[DFT-r2SCAN] As1 Li1 S1 Se1 (Cm), point defect Si_As, dopant: Si, 12.5%: cell length a = 5.454 angstrom, b = 5.309 angstrom, c-axis lattice parameter = 5.693 angstrom, d_avg (doped site to nearest atom) = 2.078 angstrom, per-atom volume change ΔV/V0 = -0.083 %
[DFT-PBEsol] As1 Li1 Rb2 (Cmcm): lowest zone-center optical phonon frequency (negative if imaginary) = 46.84 1/cm
[DFT-r2SCAN] Ni5AlAs (P4/mmm): average volume per atom = 11.8 Å³ per atom
[r²SCAN+rVV10] (101̄0) Co1 La1 Zn1 surface (P6̄2m), t_film = 12.1 Å: average DOS within approximately ±0.2 eV of the Fermi level = 0.575 states/eV per atom
[DFT-PBEsol] (112̄0) Ag1 Al1 Zr1 surface (P6̄m2), t_film = 4.5 Å: surface formation energy = 1.66 J/m^2
[DFT-r2SCAN] (112̄0) Al2 As3 In2 P1 surface (P3m1), t_film = 6.2 Å: electron affinity (EA) = 4.26 eV
[MACE-MPA-0 (machine-learned potential)] C2 Hf2 N1 Ta1 (P3m1): average volume per atom = 11.8 Å³ per atom
[vdW-DF3-opt2] As1 Ga4 N1 P2 (P3m1), point defect V_As⁰, vs. pure elements, 32 atoms/cell (remark: doubtful: it includes the strain energy of another functional's geometry): E_form = 2.05 eV
[r²SCAN+rVV10] Mo1 S7 Te1 W3 (P3m1): theoretical widest band gap in the vicinity of the Fermi level = 0.365 eV, theoretical energy gap between occupied and unoccupied states = 0.365 eV
[DFT-HSE06] A15 Nb3Sn (Pm-3n), Cd substituting for Nb, 1 in 24: average DOS within approximately ±0.4 eV of the Fermi level = 0.698 states/eV per atom
[HSE06+D3(BJ)] Pd1 Se4 Sn1 (C2/m), point defect V_Sn⁰, 36-atom simulation cell: theoretical widest band gap in the vicinity of the Fermi level = 0.480 eV, theoretical energy gap between occupied and unoccupied states = 0.480 eV
[TASK] ordered Hf₀.₂₅Zr₀.₇₅S₂ (R3̄m), isolated sheet, 1L: ionization potential = 6.91 eV
[r²SCAN+SOC] N2 Sc1 Zr1 (P4/mmm), point defect Mo_Sc, 1 in every 8 substituted: substitutional energy = 3.77 eV
[DFT-PBEsol] In5GaNP4As (R3): ΔH_mix relative to In₆NP₄As (R3) and Ga₆NP₄As (R3) = -13.52 meV/atom
[DFT-r2SCAN] Sc8 Ta1 (I4/mmm): formation energy = 0.09 eV atom⁻¹
[DFT-r2SCAN] BaGd2O4 (Fd-3m), neutral Ba vacancy, 28-atom cell, from the pure elements: E_form = 8.79 eV